According to MACE-MPA-0+D3(BJ) (machine-learned potential), Sn3Se2S4 (P-1) (remark: without LO-TO splitting) has a highest Γ-point phonon frequency of 301 cm^-1.

At the PET-MAD-S 1.6 (machine-learned potential) level, ordered ZnS0.8Se0.2 (No. 160) (remark: without LO-TO splitting) shows a highest Γ-point phonon frequency of 332 cm^-1.

According to MACE-MPA-0 (machine-learned potential), SnSi2CGe2 (No. 44) (remark: doubtful: it relaxed to a cell whose proportions differ from the given one's by over 8%; without LO-TO splitting) has a highest Γ-point phonon frequency of 512 cm^-1.

According to PBE, CuCrAsBr (R3m) (remark: without LO-TO splitting) has a highest Γ-point phonon frequency of 292 cm^-1.

At the PBEsol level, CrMo3N4 (No. 187) (remark: without LO-TO splitting) shows a highest Γ-point phonon frequency of 635 cm^-1.

At the WC level, Sn4Cu (No. 68) (remark: without LO-TO splitting) shows a highest Γ-point phonon frequency of 168 cm^-1.

At the Stillinger-Weber (force field) level, ordered Cd0.8Hg0.2Te (No. 82) (remark: without LO-TO splitting) shows a highest Γ-point phonon frequency of 200 cm^-1.

At the PET-OMAD-S+D3(BJ) (machine-learned potential) level, Bi4Sb2Se3Te6 (No. 8) (remark: without LO-TO splitting) shows a highest Γ-point phonon frequency of 162 cm^-1.

At the PET-OMat-S (machine-learned potential) level, EuSrAsI (R3m) (remark: without LO-TO splitting) shows a highest Γ-point phonon frequency of 149 cm^-1.

At the Stillinger-Weber (force field) level, HgCd2S2Te (No. 156) (remark: without LO-TO splitting) shows a highest Γ-point phonon frequency of 364 cm^-1.